- Ta3Hf3Ti2Si8 (Pmm2): rVV10 (remark: doubtful: it includes the strain energy of another functional's geometry) mixing energy relative to Ta3Ti5Si8 and Ta3Hf5Si8 in the Pmm2 structure 6.056 meV/atom